Computed values

Crystal  Symmetry  Case  Method  Remark  Nickel-61 hyperfine coupling tensor eigenvalue closest to zero [MHz]  ⁶¹Ni A-tensor principal value (middle by magnitude) [MHz]  Largest-magnitude principal value of the ⁶¹Ni hyperfine tensor [MHz]  ⁶¹Ni core-polarisation contact hyperfine term [MHz]
anatase titanium dioxide  I41/amd, tetragonal  Ni_Ti center, charge +2, spin 1, about C2 symmetry, nucleus: Ni with 6 O at 1.84 to 1.86 Å, part of the defect, 1.84 Å from the atom with the most spin  HSE  transition-metal guests' couplings missed their lab check; a lower, rearranged state exists  13.6  15.9  24.8  0.07